First-principles data

r²SCAN gives rhombohedral CB₄Cl₆O (space group R3m) (shear strain of +3% between the [0001] and [112̄0] directions) (remark: doubtful: the result may have an error that comes from the set-up or the analysis) a mean electron mass of 3.10 m_e. PET-MAD-S 1.6 (machine-learned potential) predicts that trigonal barium strontium lithium antimonide (BaSrLi₂Sb₂) (space group P3̄m1) has an energy of formation of -1.15 eV/atom. N12 predicts that rhombohedral scandium zirconium phosphide (ScZrP₂) (space group R3̄m) has a volume of 17.3 Å³/atom. GGA-PBEsol gives monoclinic zinc cadmium oxide (ZnCdO₄) (space group P2₁/c) an energy of formation of -0.69 eV/atom. HSE06+D3 gives hexagonal BTe₃O₃F₁₅ (space group P6₃/m) ((0001) in-plane biaxial strain of +3%) a strain normal to the (0001) plane of -0.005 %. r²SCAN gives hexagonal tungsten molybdenum nitride (WMoN₂) (space group P6̄m2) a density of 12.58 g/cm³, a mean distance to the nearest neighbour of 2.169 Å, a lattice constant a of 2.859 Å, a lattice constant c of 5.740 Å and a mean distance from the W site to its 6 nearest neighbours of 2.150 Å. GGA-PBEsol gives cubic LiAu₂Al intermetallic (space group Fm3̄m) a density of states within about 0.2 eV of the Fermi level of 0.249 states/eV per atom, a mean Fermi velocity of 12.82 10⁵ m/s, a shear modulus (Hill average) of 39.12 GPa, a Young's modulus (Hill average) of 105.1 GPa, an elastic constant C11 of 135.8 GPa and an elastic constant C12 of 99.63 GPa. HSE gives orthorhombic yttrium scandium aluminum nitride (Y₂ScAlN₄) (space group Pmm2) a computed smallest direct gap of 1.409 eV. optB88-vdW gives rhombohedral Ge₅Te₆ (space group R3̄m) ((0001) in-plane biaxial strain of -1%) a density of states within about 0.4 eV of the Fermi level of 0.486 states/eV per atom. HSE gives PbMgSeTe (space group Pmn21) a computed band gap of 1.60 eV. MACE-MPA-0 (machine-learned potential) gives rhombohedral CoFe₆ intermetallic (space group R3̄m) an energy of formation of 0.11 eV/atom. HSE gives rhombohedral Pb₃Hg₂SSe₄ (space group R3m) a computed band gap of 0.64 eV.